## K1 Rb1 S1 in F-43m, No. 216
DFT-PBEsol results
remark: doubtful
directional harmonic mean hole mass ⟨1/mh*⟩⁻¹: 2.723 m₀

## Al8 Hf1 Y3 in P3m1, No. 156
BEEF-vdW results
mean atomic volume: 19 Å³ per atom

## As4 Ca2 Ga2 Sr1 in C2/m, No. 12
DFT (r2SCAN) results
D_calc: 4.209 g/cm3
mean nearest-neighbor separation: 2.617 Å
a-axis length: 14.11 Å
b lattice parameter: 4.168 Å
lattice parameter c: 10.71 Å
conventional unit cell angle β: 130.5 degrees

## Al2 Cu2 Ir1 Pt1 Ta2 in P-4m2, No. 115
r2SCAN+SOC results
electronic density of states near the Fermi level (within about 0.2 eV): 0.390 states/eV per atom